Calculated properties

K5AuCl4 (C2/m); HSE06; E_f -1.68 eV per atom
YGe2 (P6/mmm); HSE06 (remark: doubtful: it includes the strain energy of another functional's geometry); E_f -0.52 eV per atom